Computed values

At the HSE06 hybrid DFT level, CsMg₄Bi₃ (space group No. 123) shows a formation energy of -0.5 eV/atom.
At the MACE-MPA-0 (machine-learned potential) level, CrAu₅ (space group No. 123) (remark: not the ground state) shows a Voigt–Reuss–Hill shear modulus of 21.61 GPa, a Young's modulus (Voigt–Reuss–Hill average) of 61.35 GPa, an elastic stiffness constant C11 of 142.3 GPa, an elastic stiffness constant C12 of 110.6 GPa, an elastic stiffness constant C13 of 125.1 GPa and an elastic stiffness constant C33 of 143.3 GPa.
At the PET-OMAD-S (machine-learned potential) level, CaScAu2Ga2 (space group P-3m1) (at 8 GPa) (remark: without LO-TO splitting) shows a highest optical phonon frequency at Γ of 263 cm⁻¹.
At the PBEsol+D3(BJ) level, Mg₄SSe₂Te (space group No. 160) shows a directional harmonic mean hole mass ⟨1/m_h*⟩⁻¹ of 0.473 mₑ.
According to r2SCAN meta-GGA, SnSi₄C (space group No. 44) (remark: without LO-TO splitting) has a highest optical phonon frequency at Γ of 557 cm⁻¹.
According to DFT (PBEsol), Li₃TaS₄ (space group No. 215) has a directional harmonic mean hole mass ⟨1/m_h*⟩⁻¹ of 1.970 mₑ, a Voigt–Reuss–Hill shear modulus of 6.57 GPa, a Young's modulus (Voigt–Reuss–Hill average) of 16.56 GPa, an elastic stiffness constant C11 of 31.81 GPa and an elastic stiffness constant C12 of 1.38 GPa.
At the DFT-LDA level, SrNa₂SiS₃Se (space group No. 8) shows a conduction-band effective mass of 0.26 mₑ.
According to optB88-vdW, Zr2CdN (space group Cmcm) has a density of electronic states g(E) within roughly 0.2 eV on either side of the Fermi level of 0.546 states/eV per atom.
According to SevenNet-l3i5 (machine-learned potential), La₂Fe₂Al₂C (space group No. 12) (remark: without LO-TO splitting) has a highest optical phonon frequency at Γ of 818 cm⁻¹.
At the DFT (PBEsol) level, Ti₃Mo₂Zr₃C₈ (space group No. 156) shows a minimum optical phonon frequency ω_min at the Γ point (imaginary modes negative) of 37.50 cm⁻¹.
At the HSE06 hybrid DFT level, V₃B₄ (space group No. 71) (uniaxially strained by +2% along [100]) shows a minimum optical phonon frequency ω_min at the Γ point (imaginary modes negative) of 230.8 cm⁻¹.
According to r2SCAN meta-GGA, 2H-Ge ((0001) biaxial strain, ε = +1.6%) has an E_strained − E_unstrained of 5.701 meV/atom and an average in-plane stress (tensile positive) of 2.670 GPa.
According to DFT-LDA, Pb₂SrS₃ (space group No. 164) has an elastic Debye temperature θ_D of 258.5 K.
According to optB88-vdW, Ta4SnC2P (space group P-6m2) has a density of electronic states g(E) within roughly 0.2 eV on either side of the Fermi level of 0.401 states/eV per atom.
According to r2SCAN meta-GGA, Ge₃Se₄O₂ (space group No. 1) ((010) biaxial strain, ε = -1.2%) has an E_strained − E_unstrained of 1.458 meV/atom and an average in-plane stress (tensile positive) of -0.839 GPa.
According to DFT (PBEsol), BaGaN (space group No. 129) has a ρλ figure of merit for c-axis transport of 48.79 10⁻¹⁶ Ω m².
At the r2SCAN meta-GGA level, TaV₂C₂ (space group No. 71) shows a formation energy of -0.7 eV/atom.
According to RS-DDH, KSnS₃ (space group No. 2) ((001) biaxial strain, ε = -4.5%) has a calculated bandgap energy of 2.7 eV.
According to r²SCAN+SOC, CaZn₂SiGe (space group No. 63) has a density of electronic states g(E) within roughly 0.4 eV on either side of the Fermi level of 0.211 states/eV per atom.
At the PET-OMat-S (machine-learned potential) level, Gd3Pd5RhIn3 (space group Imm2) shows an average volume per atom of 20 Å³/atom.
According to DFT (PBEsol), GaAlSSe₂ (space group No. 9) has an average volume per atom of 24 Å³/atom.
At the PET-OMAD-S (machine-learned potential) level, Hf₃GaN₂ (space group No. 71) shows a minimum optical phonon frequency ω_min at the Γ point (imaginary modes negative) of 30.06 cm⁻¹.
At the MVS level, PtBiTe (space group Pmn21) (+1.6% uniaxial strain along [001]) shows a calculated bandgap energy of 0.0 eV. In the lab, unstrained PtBiTe (pyrite type) shows a band gap of 0 eV (a metal, no gap).
According to rMGGAC, Sr₅Te₂S₂Se (space group No. 12) has a calculated bandgap energy of 2.4 eV.